[ωB97M-V//r²SCAN+rVV10] Ru(EtCp)2 adsorbed on bare β-Ga2O3(010), non-dissociative adsorption, θ = 0.73 nm⁻² (remark: not checked against measurements; the surface is metastable, as it has a lower form): adsorption energy (negative if bound) = -1.60 eV
[PBEsol on r²SCAN geometries] C1 W2 in P3̄1m, Mn_W, chemical potentials bounded by the elemental phases or spontaneous vacancy formation, competing compounds not considered (remark: not checked against measurements): solution energy of Mn under W-rich conditions, relative to bulk Mn = 0.20 eV, solution energy of Mn under C-rich conditions, relative to bulk Mn = 0.10 eV
[r²SCAN+rVV10//rev-vdW-DF2] COOH(ads) on Rh(111) with an initial acetylacetonate coverage of 1.9 per nm², 1.57 nm² cell, acac: acetylacetonate (remark: the same calculation in rev-vdW-DF2 missed its lab check on clean surfaces; the slab's lower magnetic state isn't used): formation energy E_f with respect to gaseous H₂O, CH₄ and H₂ = 0.85 eV
[transition-state theory on r²SCAN+rVV10] 4H-SiC(000-1), with one H on each top C atom, etch step (*Si)3CH + CF3(g) → (*Si)3C• + CHF3(g) (CF3• taking H), 0.98 nm² cell (remark: this method missed its lab check on barriers; on the hexagonally stacked one of this polytype's two terraces; semilocal DFT tends to lower or remove radicals' barriers): log₁₀ of the barrier-crossing rate (s⁻¹ per free site) from the gas phase at 25 °C and 1 Torr = 4.4, log₁₀ of the barrier-crossing rate (s⁻¹ per free site) from the gas phase at 250 °C and 1 Torr = 3.6, log₁₀ of the barrier-crossing rate (s⁻¹ per free site) from the gas phase at 600 °C and 1 Torr = 3.4
[DFT (r2SCAN)] α-quartz SiO2 in P3221, Ge on Si's site next to interstitial Cu, charge +1: Bader charge on a single O atom at 1.2 Å from the defect centre = -1.44 e, Bader charge on a single O atom at 1.6 Å from the defect centre = -1.46 e, Bader charge on a single O atom at 2.6 Å from the defect centre = -1.44 e, Bader charge on a single Si atom at 2.7 Å from the defect centre = 3.25 e, Bader charge on a single Si atom at 2.9 Å from the defect centre = 3.25 e, Bader charge on a single O atom at 2.9 Å from the defect centre = -1.43 e
[DFT (r2SCAN)] amorphous InGaZnO_x (In/Ga/Zn molar ratio 2/1/2), O atom (bonded to 1 In and 2 Zn; 3.06 Å from the defect) at an O vacancy (charge +2; the missing O was bonded to 2 In and 1 Zn; nearest metals In at 2.3 Å, Zn at 2.6 Å, Zn at 2.8 Å, In at 2.9 Å and Zn at 3.2 Å) (remark: not checked against measurements; a learned potential made the glass; without the cell's charged background, about 0.2 eV higher per unit of positive charge; with the core hole its sign may differ): initial-state O 1s binding energy relative to the average for oxygen in the defect-free film = 0.65 eV, O 1s binding energy shift without final-state effects, relative to the same atom in the absence of the defect = 0.41 eV
[DFT (r2SCAN)] non-crystalline Ga-Zn oxide of metal composition Ga:Zn = 2:1, Zn atom (bonded to 4 O; 3.03 Å from the defect) at an O vacancy holding one H (charge +1; as H on metal; the missing O was bonded to 2 Ga and 1 Zn; nearest metals Ga at 1.9 Å, Zn at 2.0 Å, Ga at 2.5 Å, Ga at 2.5 Å and Zn at 3.5 Å) (remark: such values missed their lab check; a learned potential made the glass; includes a lasting rearrangement of the glass): ⁶⁷Zn quadrupole coupling constant (C_Q) = 9.9 MHz, quadrupolar asymmetry = 0.44
[transition-state theory with Eckart tunneling on r²SCAN-D4//ωB97X-D3(BJ)] gas-phase protolysis Pt(CH3)CpCl2 + HCl → PtCpCl3 + CH4 (remark: the same calculation in ωB97M-V missed its lab check on rates): log10 of the high-pressure-limit rate constant (cm³ molecule⁻¹ s⁻¹) at 100 °C = -32.8, log10 of the high-pressure-limit rate constant (cm³ molecule⁻¹ s⁻¹) at 200 °C = -28.5, log10 of the high-pressure-limit rate constant (cm³ molecule⁻¹ s⁻¹) at 300 °C = -25.7, log10 of the high-pressure-limit rate constant (cm³ molecule⁻¹ s⁻¹) at 400 °C = -23.7